Computed values

Crystal  Space group  Method  Remark  Result
Zr3WSe8  R-3m  TM  doubtful: it includes the strain energy of another functional's geometry  formation energy from the elements -1.05 eV/atom
Sr3SnS  Pm-3m  HSE06 hybrid DFT  -  calculated direct band gap 0.406 eV